First-principles data

MgZn3Y2Si4 [Fmmm, no. 69]; DFT (LDA) (remark: doubtful: the cell and its end members may not have kept one structure); formation energy referenced to the P4/mmm phases of Mg2YSi2 and Zn2YSi2: 2.970 meV/atom